First-principles data

| Compound | Symmetry | System | measured | Functional | E_f [eV per atom] |
|---|---|---|---|---|---|
| rhombohedral tribarium tungstate | R-3 | - | - | DFT-r2SCAN | -2.91 |
| trigonal AlSiCN | P3m1 | - | - | r2SCANh | -0.48 |
| monoclinic TlYP₂Se₆ | P2₁ | - | - | HSEsol | -0.75 |
| triclinic H₄Si₄B₂O₉ | P1 | - | - | DFT-PBE | -1.92 |
| hexagonal Ra₄Pa₂O₉ | P6₃/m | without spin polarization | - | DFT-r2SCAN | -3.31 |
| rhombohedral copper(I) cyanide | R3m | - | CuCN (phase not stated): formation enthalpy 95 kJ/mol, or 0.328 eV/atom (298 K) | DFT-r2SCAN | 0.43 |
| trigonal Zr₃MoO₉ | P-3 | - | - | r2SCAN+rVV10 | -3.20 |
| rhombohedral K₃Na₂Se₄I | R3m | - | - | r2SCAN+rVV10 | -1.17 |